First-principles data

compound	case	functional	remark	CQ(¹⁰¹Ru) [MHz]
baddeleyite-type HfO2	interstitial Ru, charge +1, spin 1/2, about Ci symmetry, nucleus: Ru with 4 O at 2.06 to 2.07 Å and 2 Hf at 2.52 Å, part of the defect and with the most spin	r2SCAN on HSE06 geometries	not checked against measurements	189